Pd2Au [Immm] was studied in r2SCAN, where its colour parameter L* equals 84, its a* equals 0.00, its yellowness (b*) equals 6 and its chroma (C*_ab) equals 6. Within HSE06, monoclinic Ag8Te2S [C2/m, monoclinic] is found to have a calculated electronic band gap of 0.0 eV. Within r2SCAN+rVV10, HgP [R-3m] is found to have a V/N of 23 Å3/atom. monoclinic Y6CSe5 [C2/m, monoclinic] was studied in r2SCAN, where its ρλ product along the least favorable axis equals 22.4 ×10⁻¹⁶ Ω m². monoclinic sodium aluminum rhodium oxide (Na2AlRh2O6) [C2/m, monoclinic] was studied in r2SCAN shifted to the HSE06 gap, where its calculated E_onset − E_g equals 0.01 eV, its direct absorption onset at α = 10 μm⁻¹ equals 2.03 eV, its optical absorption coefficient for vertical transitions at a wavelength of 589 nm equals 12 per μm and its η_max of an ideal 0.5 μm thick solar cell (direct transitions only) equals 21.6 %. rhombohedral cerium indium telluride (CeInTe2) [R-3m, rhombohedral] was studied in r2SCAN+rVV10, where its per-atom electron population of the occupied Ce(5d) states equals 1.8, its per-atom electron population of the occupied Ce(4f) states equals 1.2, its occupied Ce 4f band center relative to the valence band maximum equals -0.55 eV, its per-atom electron population of the occupied In(5s) states equals 1.9, its occupied In 5s band center relative to the valence band maximum equals -3.74 eV and its per-atom electron population of the occupied In(5p) states equals 1.1. Within r2SCAN+rVV10, monoclinic C2H6ClCuN7 [P2_1/c, monoclinic] is found to have a d_NN(N–H) of 1.02 Å, a d_NN(C–H) of 1.09 Å, a smallest nitrogen–nitrogen separation d_min of 1.14 Å, a d_NN(C–Cl) of 1.81 Å and a d_NN(Cu–N) of 1.99 Å. barite-type SrSO4 was studied in r2SCAN, where its average atomic basin volume of strontium from Bader analysis equals 16.6 Å3, its average atomic basin volume of sulfur from Bader analysis equals 3.3 Å3 and its average atomic basin volume of oxygen from Bader analysis equals 14.3 Å3. rhombohedral Y-Ag-Zn compound Y2Ag15Zn2 [R-3m, rhombohedral] was studied in r2SCAN, where its V/N equals 19 Å3/atom. Cs2Yb2SbP [P4mm] was studied in r2SCAN+rVV10, where its interband absorption edge equals 0.36 eV, its solar-weighted absorptance of an optically thick sample equals 76 %, its luminous transmittance of a 10 nm thick film equals 73 %, its spectral width of the hyperbolic regime equals 0.00 eV and its average interband ε₂ between 800 and 2500 nm equals 4.7. Within r2SCAN+U, CaLaCrTiO6 [Pc] is found to have a hydrostatic pressure coefficient of the energy gap of -11.0 meV/GPa, a calculated slope of E_g versus the natural logarithm of volume of 2.09 eV, a calculated logarithmic volume derivative of the minimum direct bandgap of 0.46 eV, a fractional change in magnetic moment per fractional change in volume of 0.21 and a bulk modulus B of 190 GPa. Within r2SCAN, Ca2Sc3Sn4 [P21/c] is found to have a V/N of 26 Å3/atom.